First-principles data

Within WC, Mg2Ag2CS (P4mm) is found to have a volume per atom of 17.6 Å³/atom.
RuNb3N4 (P3m1) (+1.5% biaxial strain in the (0001) plane) was studied in r2SCAN, where its electronic density of states near the Fermi level (within about 0.2 eV) equals 0.421 states/eV per atom.
B2NP (P-6m2) was studied in LDA, where its bulk modulus K equals 99 GPa.
Ni2CuAg (F-43m) was studied in LDA, where its volume per atom equals 11.8 Å³/atom.
ScAgO2 (R3m) was studied in PBE, where its volume per atom equals 13.6 Å³/atom.
Measurements on unstrained ZnS (sphalerite, F-43m) find an electronic permittivity of 5.2. wurtzite zinc sulphide (-3% uniaxial strain along [11-20]) was studied in PBEsol, where its softest optical mode frequency at q = 0 (negative if unstable) equals 69.77 1/cm and its ε∞ (isotropic average) equals 6.013.
Within PBE+U, Al2Fe2CaO7 (R-3c) is found to have a volume per atom of 16.8 Å³/atom.
Within r2SCAN, Al6CoIr3 (P3m1) is found to have an electronic density of states near the Fermi level (within about 0.2 eV) of 0.546 states/eV per atom.
Within PBEsol, InScN2 (C2/m) is found to have a volume per atom of 11.9 Å³/atom.
CrAgTe2 (P-3m1) was studied in PBEsol, where its volume per atom equals 22.9 Å³/atom.
Ga2InAlSb4 (P-4m2) was studied in AM05, where its volume per atom equals 30.7 Å³/atom.
barium aluminum niobate (P4/mmm) (on the lattice of Ba2FeNbO6) was studied in PET-OMat-S (machine-learned potential), where its bulk modulus K equals 117 GPa.
Within SevenNet-l3i5 (machine-learned potential), RuTiO3 (R-3) (remark: doubtful: it relaxed to a cell whose proportions differ from the given one's by over 8%; without LO-TO splitting) is found to have a highest Γ-point phonon frequency of 592 1/cm.
Cu2CsCl3 (Cmcm) was studied in PBEsol, where its average electron effective mass equals 0.40 m_0.
Sn2NiCu3Ag2 (Amm2) (+1% biaxial strain in the (001) plane) was studied in PBE, where its theoretical band gap equals 0.00 eV.
Within SevenNet-l3i5 (machine-learned potential), ZrAg2BaTe4 (Cmm2) (+3% uniaxial strain along [100]) is found to have a softest optical mode frequency at q = 0 (negative if unstable) of 27.15 1/cm.
MgCd2Se3 (P21) (-1% uniaxial strain along [010]) was studied in PBEsol (remark: doubtful: it relaxed to a cell whose proportions differ from the given one's by over 8%), where its average electron effective mass equals 0.11 m_0.
Li6NCl3 (I4/m) (on the lattice of Li6NBr3) was studied in PBE (remark: doubtful), where its hole effective mass mh* harmonically averaged over directions equals 4.210 m_0.
HfGe2SiO8 (Pmmm) was studied in PBE, where its formation energy per atom equals -2.15 eV/atom.
Hf2WSiO8 (Pm) was studied in PET-OMAD-S (machine-learned potential), where its volume per atom equals 10.9 Å³/atom.
Sr2TiPbO6 (P4/mmm) was studied in PBEsol, where its volume per atom equals 13.4 Å³/atom.
Cu4YLi (F-43m) (-2.25% uniaxial strain along [110]) was studied in LDA, where its volume per atom equals 13.8 Å³/atom.
Si3CGe2 (Imm2) (+1% uniaxial strain along [010]) was studied in PBE, where its volume per atom equals 17.5 Å³/atom.
CuInGaO4 (Imma) was studied in MACE-MPA-0 (machine-learned potential), where its bulk modulus K equals 122 GPa.